| crystal | space group | case | method | work function Φ [eV] |
|---|---|---|---|---|
| CaTi2N3(010) slab | Immm | 10.3 Å slab | PBEsol | 2.99 |